{"compound": "ordered Ge0.875Si0.125", "space_group": "P-4m2, no. 115", "method": "GFN1-xTB (tight binding)", "remark": "without LO-TO splitting", "highest-frequency Γ mode without LO–TO splitting [1/cm]": 311}
{"compound": "Co4PtCu4", "space_group": "I4/mmm, no. 139", "method": "MACE-MPA-0 (machine-learned potential)", "remark": "without LO-TO splitting", "highest-frequency Γ mode without LO–TO splitting [1/cm]": 229}
{"compound": "ordered CsBaP0.5As0.5", "space_group": "P4mm, no. 99", "method": "DFT-PBEsol", "remark": "without LO-TO splitting", "highest-frequency Γ mode without LO–TO splitting [1/cm]": 183}
{"compound": "LaTeF", "space_group": "P4/nmm, no. 129", "method": "SevenNet-l3i5 (machine-learned potential)", "remark": "without LO-TO splitting", "highest-frequency Γ mode without LO–TO splitting [1/cm]": 243}
{"compound": "C24H18N6", "space_group": "P-1, no. 2", "system": "at a pressure of 0.5 GPa", "method": "rVV10", "remark": "without LO-TO splitting", "highest-frequency Γ mode without LO–TO splitting [1/cm]": 3189}
{"compound": "Sc3Ga2Al3P8", "space_group": "Cmm2", "method": "PET-OMAD-S (machine-learned potential)", "remark": "without LO-TO splitting", "highest-frequency Γ mode without LO–TO splitting [1/cm]": 435}
{"compound": "BiTl2FeO6", "space_group": "R3, no. 146", "method": "MACE-MPA-0 (machine-learned potential)", "remark": "not the ground state; without LO-TO splitting", "highest-frequency Γ mode without LO–TO splitting [1/cm]": 487}
{"compound": "C2H2BClF3N", "space_group": "P-1, no. 2", "system": "at a pressure of 1.5 GPa", "method": "r2SCAN+D3(BJ)", "remark": "without LO-TO splitting", "highest-frequency Γ mode without LO–TO splitting [1/cm]": 3166}
{"compound": "Ba4BiO6", "space_group": "R-3c, no. 167", "method": "MACE-MPA-0 (machine-learned potential)", "remark": "without LO-TO splitting", "highest-frequency Γ mode without LO–TO splitting [1/cm]": 415}
{"compound": "Cu2HgSiSSe3", "space_group": "Cm", "method": "DFT-PBEsol", "remark": "without LO-TO splitting", "highest-frequency Γ mode without LO–TO splitting [1/cm]": 456}
{"compound": "Ni3Tl2SeS", "space_group": "R3m", "method": "DFT-PBEsol", "remark": "without LO-TO splitting", "highest-frequency Γ mode without LO–TO splitting [1/cm]": 392}
{"compound": "K2PdF6", "space_group": "Fm-3m", "method": "DFT-PBEsol", "remark": "without LO-TO splitting", "highest-frequency Γ mode without LO–TO splitting [1/cm]": 604}
{"compound": "ordered YSc0.5Al0.5N2", "space_group": "I-4m2, no. 119", "method": "PET-MAD-S 1.6 (machine-learned potential)", "remark": "without LO-TO splitting", "highest-frequency Γ mode without LO–TO splitting [1/cm]": 573}
{"compound": "Mg2Cd5S5Se2", "space_group": "Cm, no. 8", "method": "PET-OMat-S (machine-learned potential)", "remark": "without LO-TO splitting", "highest-frequency Γ mode without LO–TO splitting [1/cm]": 329}
{"compound": "Hf2ZrNiSi4", "space_group": "Pmm2, no. 25", "method": "PET-OMat-S (machine-learned potential)", "remark": "without LO-TO splitting", "highest-frequency Γ mode without LO–TO splitting [1/cm]": 385}
{"compound": "LaCu2BiO2Se2", "space_group": "P4mm, no. 99", "method": "MACE-MPA-0 (machine-learned potential)", "remark": "without LO-TO splitting", "highest-frequency Γ mode without LO–TO splitting [1/cm]": 377}